First-principles data

compound, symmetry, method, density of states within about 0.4 eV of the Fermi level [states/eV per atom]
La2Ir, Pnnm, r2SCAN+SOC, 0.839